DFT results

Calculations on a zirconium dopant on an yttrium site in rhombohedral YOF (chemical potentials referenced to the elemental phases) with hybrid DFT (HSE06) (remark: a hybrid suits this metal reservoir poorly; not checked against measurements) yield a formation energy with Fermi level at valence band top (charge -3) of 21.64 eV. Calculations on an In atom (bonded to 5 O; to 6 O without the defect; 2.43 Å from the defect) at an O vacancy holding two H (charge 0; as two H on metals; the missing O was bonded to 3 In and 1 Ga; nearest metals Ga at 1.9 Å, In at 2.3 Å, In at 2.4 Å, In at 2.8 Å and In at 3.6 Å) in amorphous InGaZnO4 of low density (5.53 g/cm³) with DFT (r2SCAN) (remark: such values missed their lab check, which had only other elements; a learned potential made the glass; includes a lasting rearrangement of the glass) yield a quadrupole coupling C_Q of ¹¹⁵In of -263 MHz and a field-gradient asymmetry η of 0.48. With LC-ωPBE, we obtain for a Si3≡Si• dangling bond near the HfO<sub>2</sub>/Si(001) interface (0.7 Å into the Si from interface 2, the lower (001) face of Si against HfO2, total charge 0, reaction: Si• + NH3 → Si-NH2 + H) (remark: one path at one site in one model; the released atom ends up bonded, not free; more than one step, with one saddle converged; not checked against measurements) an energy of the transition state relative to the neutral dangling bond alone and NH3 in the gas of 0.46 eV. Calculations on the aqueous cleavage of the Zr-O bond of Zr(OH)3-OZr(OH)3 (a cluster model of ZrO2) by Cl⁻ (3 further explicit waters, etchant at 1 mol/L, a path on which the metal first binds the new group) with r2SCAN-D4/SMD//B3LYP-D4 (remark: this method missed its lab check; the metal has fewer neighbors than in many solids, so may react far more easily than its film; the metal may hold too few waters; ωB97M-V's barriers on metals are below measured ones; forms with a further bridge, which can be much lower, were left out) yield a Gibbs energy barrier at 25 °C (largest rise from the reactants or any minimum reached first) of 46.7 kJ/mol and a log10 of the Eyring rate per bond in s⁻¹ (25 °C, 1 mol/L of etchant) of 4.6. With PBEsol on r2SCAN geometries, we obtain for one impact of a neutral 25 eV Ar atom on Si(100)-(2×1), with one Br on each dimer atom (incident along the normal, aimed at a point 0.1 Å from the highest atom, which is Br, on a line that passes 0.10 Å from Br 2.1 Å above the top and 0.70 Å from Si at the top, slab at 0 K, at the moment of the greatest force on the projectile) (remark: not checked against measurements; one trajectory, not a mean) a potential energy (relative to the slab at rest and the projectile far away) of 16.98 eV. Calculations on a chromium dopant on a tantalum site in B-Ta<sub>2</sub>O<sub>5</sub> in C2/c, monoclinic with DFT (r2SCAN) yield a distance from the Cr atom to its nearest neighbour, O (charge +1) of 1.62 Å, a displacement of the Cr atom from the lattice site (charge +1) of 0.04 Å, a distance from the Cr atom to its nearest neighbour, O (charge -2) of 1.89 Å and a displacement of the Cr atom from the lattice site (charge -2) of 0.13 Å. With r2SCAN-D4//PBE0-D3(BJ), we obtain for the gas-phase reaction BPhCl2 → BCl2 + Ph (remark: not checked against measurements) a bond dissociation enthalpy at 298 K of 461.3 kJ/mol. With DFT (r2SCAN), we obtain for one impact of a neutral 35 eV Ar atom on bare Cu(111) (incident along the normal, aimed at a point 0.1 Å from the highest Cu atom, on a line that passes 0.10 Å from Cu at the top and 1.36 Å from Cu 2.1 Å below the top, slab at 0 K, at the moment of the greatest force on the projectile) (remark: not checked against measurements; one trajectory, not a mean) a potential energy (relative to the slab at rest and the projectile far away) of 22.74 eV. Calculations on a nitrogen-site vacancy in wurtzite AlN (charge 0, spin 1/2, about Cs symmetry, nucleus: Al with 4 N at 1.88 to 1.90 Å, 5.89 Å from the atom with the most spin, mean of 2 alike) with hybrid DFT (HSE06) (remark: the isotropic part lacks core polarization) yield a principal ²⁷Al hyperfine value (smallest in size) of 8.66 MHz, a principal ²⁷Al hyperfine value (middle in size) of 8.92 MHz and a principal ²⁷Al hyperfine value (largest in size) of 11.8 MHz. With r2SCAN+rVV10, we obtain for ZrCp(NMe2)3 adsorbed on chlorinated monoclinic HfO2(-111), with 2.3 terminal Cl and 6.9 bridging Cl per nm² (molecular adsorption, coverage 0.76 nm⁻²) a net Bader charge on the adsorbate of 0.03 e and a vacuum level shift on adsorption of -0.18 eV. Calculations on delta-Ni<sub>5</sub>Ga<sub>3</sub> (r2SCAN-optimized geometry with lattice parameters c < a < b) with r2SCAN + Boltzmann transport with a constant mean free path (remark: not checked against measurements) yield a transverse orbital magnetoresistance Δρ/ρ (averaged over three axes, with field times mean free path at 100 T nm) of 1.3 %, a transverse orbital magnetoresistance Δρ/ρ (averaged over three axes, with field times mean free path at 1000 T nm) of 29 %, a longitudinal orbital magnetoresistance Δρ/ρ (averaged over three axes, with field times mean free path at 100 T nm) of 0.48 % and a longitudinal orbital magnetoresistance Δρ/ρ (averaged over three axes, with field times mean free path at 1000 T nm) of 12 %. With PBEsol ΔSCF on r2SCAN+rVV10 geometries, we obtain for a C atom (bonded to 3 H and S) of intact adsorbed MeSO3H on uncovered (110) face of molybdenum (at a coverage of 0.89/nm²) (remark: its lab check passed, but had no case like this; at best metastable, as a reacted form is lower; the hole is probably overscreened in this small cell; a charge-transfer final state, so the main line may lie higher) a core-level C 1s binding energy (from the Fermi level, calibrated to one measured line) of 287.09 eV. With scalar-relativistic r2SCAN, we obtain for the P–Hg pair (neutral atoms, isolated) (lowest electronic state found, unrestricted calculation) an expectation value of S² (0.6 Å apart) of 0.75, an expectation value of S² (0.7 Å apart) of 0.75, an expectation value of S² (0.8 Å apart) of 0.75, an expectation value of S² (0.9 Å apart) of 0.76, an expectation value of S² (1 Å apart) of 0.76 and an expectation value of S² (1.1 Å apart) of 0.76. With r2SCAN + transition-state theory with r2SCAN vibrations, we obtain for Cu<sub>2</sub>Al<sub>3</sub> in P-3m1, trigonal (stoichiometric composition) (remark: this method missed its lab check on diffusion in compounds; a lower path may exist) a Arrhenius activation energy at 300 °C of the net-transport (not tracer) diffusivity of Cu (in the basal plane) of 1.52 eV, a log10 of the net-transport (not tracer) diffusivity of Cu in cm²/s at 100 °C (in the basal plane) of -21.7, a log10 of the net-transport (not tracer) diffusivity of Cu in cm²/s at 300 °C (in the basal plane) of -14.6, a log10 of the net-transport (not tracer) diffusivity of Cu in cm²/s at 400 °C (in the basal plane) of -12.6, a prefactor of the net-transport (not tracer) diffusivity of Cu (in the basal plane) of 0.06 cm²/s and an activation volume of the net-transport (not tracer) diffusivity of Cu (in the basal plane) of 1.00 atomic volumes. With LAK + Boltzmann transport, we obtain for MnP-type PtSi(010) under a thin melt-quenched Al2O3 layer (layer of 49 atoms per nm², mean of 2 samples, 134 Å² surface cell) (remark: the same calculation in r2SCAN missed its lab check on pure metals; a learned potential made the layer) a diffuseness 1 - p of electron scattering (share of drift momentum lost, 0 if specular) of 0.843, an added resistivity times thickness per surface of a thick film (averaged over current directions) of 24.15 μΩ cm nm, an added resistivity times thickness per surface of a thick film (current along [100]) of 22.81 μΩ cm nm and an added resistivity times thickness per surface of a thick film (current along [001]) of 25.48 μΩ cm nm. With r2SCAN+rVV10, we obtain for a C atom (in CHCl3MoO2; bonded to H and 2 O) of the adsorbed product of the step O-MoCl4* + HCOOH → O-MoCl3(O2CH)* + HCl (earlier: MoCl5 binds at O-H and loses Cl as HCl) on α-cristobalite SiO2(101) with 4.9 single silanols per nm² (coverage 0.61 per nm²) (remark: the product may have lower forms) a bond length C-H of 1.09 Å, a shortest bond length C-O of 1.25 Å, a longest bond length C-O of 1.27 Å and a height above the adsorbate-free surface's top heavy atom of 2.4 Å. Calculations on SiCl<sub>3</sub>CH<sub>3</sub>/NiSi(111) with mixed Ni/Si termination with detailed balance with unit sticking on r2SCAN+rVV10//rev-vdW-DF2 (remark: the same calculation in rev-vdW-DF2 missed its lab check on binding energies) yield a log10 of the desorption rate constant in s⁻¹ (200 °C) of 11.7, a log10 of the desorption rate constant in s⁻¹ (300 °C) of 12.3 and a log10 of the desorption rate constant in s⁻¹ (400 °C) of 12.8. Calculations on tetrakis(tert-butoxo)hafnium adsorbed on a full inhibitor layer of butylphosphonic acid (bound by BuPO3H2 → PC4H10O3* + ½ H2; 5.7 per nm²), less one molecule per cell, on clean (0001) facet of Ru (1.57 nm² slab cell, gas phase at 10 Pa) with transition-state theory on optB88-vdW//r2SCAN+rVV10 (remark: not checked against measurements; the reference layer relaxed to a lower form; with estimated vibrations) yield a log10 of the equilibrium fractional coverage by the intact molecule, ignoring reactions (250 °C) of -6.3. With transition-state theory on RPBE, we obtain for a single Cu adatom at a B step (with a triangular microfacet) of fcc Co(111) (remark: the same calculation in r2SCAN+rVV10 missed its lab check on barriers; only a scale, as the barrier is under 3 kT) a rate per path of hopping on the terrace (25 °C) of 2e+11 s⁻¹, a rate per path of hopping on the terrace (100 °C) of 3e+11 s⁻¹, a rate per path of hopping on the terrace (250 °C) of 4.9e+11 s⁻¹ and a rate per path of hopping on the terrace (400 °C) of 6.4e+11 s⁻¹. With transition-state theory on r2SCAN+rVV10, we obtain for the reaction Ru(EtCp)(dmpd) → Ru(EtCp)* + dmpd* (Ru(EtCp)(dmpd) = (2,4-dimethylpentadienyl)(ethylcyclopentadienyl)ruthenium) at a full inhibitor layer of aniline (bound by aniline → C6H6N* + ½ H2; 4.5 per nm²), less one molecule per cell, on clean (100) surface of TiN (1.78 nm² slab cell, gas phase at 10 Pa) (remark: not checked against measurements; a structure isn't fully relaxed; from a constrained structure, not a true saddle; its electronic state is in doubt; the inhibitors move aside, over an unknown barrier; with estimated vibrations) a Arrhenius activation energy of the reaction from the adsorbed state (250 °C) of 4.27 eV, a log10 of the prefactor of the reaction from the adsorbed state in s⁻¹ (250 °C) of 13.6 and a log10 of the rate constant of the reaction from the adsorbed state in s⁻¹ (250 °C) of -27.6. Calculations on substitutional tin on an tantalum site in a-Ta<sub>4</sub>N<sub>5</sub> (unweighted average over sites) with PBEsol on r2SCAN geometries (remark: not checked against measurements; a learned potential made the glass; only 1 site gave a value; sites were chosen for an easy hop of the host's atom) yield an activation energy of the vacancy hop relative to Ta's own (barrier difference less binding) of -0.88 eV. Calculations on Mo_3/NiAl(110) (clean surface) (minimum-energy piled-up or vertical arrangement) with r2SCAN+rVV10 yield a shortest Mo-Mo distance within the cluster of 2.19 Å, a shortest distance to a surface Ni atom of 2.47 Å, a net Bader charge on the cluster of 0.11 e, a net Hirshfeld spin moment on the cluster of 1.7 μB and an adhesion energy against the free cluster frozen in this shape (positive if bound) of 6.01 eV. With scalar-relativistic r2SCAN, we obtain for the Ne–Ir pair (neutral atoms, isolated) (lowest-energy state found, μ > 0 for Ir(δ+) polarity) a dipole moment (0.6 Å apart) of -0.52 D, a dipole moment (0.7 Å apart) of -1.00 D, a dipole moment (0.8 Å apart) of -2.58 D, a dipole moment (0.9 Å apart) of -3.53 D, a dipole moment (1 Å apart) of -4.36 D and a dipole moment (1.1 Å apart) of -4.03 D. Calculations on O diffusing outward at the Si-terminated (112) surface of MoSi<sub>2</sub> (tetragonal) (1.2 × 10¹⁴ O atoms/cm², migration from the most favorable site 2.15–4.3 Å deep to the most favorable one no deeper than 2.15 Å) with r2SCAN+rVV10 on rescaled rev-vdW-DF2 geometries (remark: not checked against measurements) yield an overall barrier (without zero-point energy) of 0.31 eV.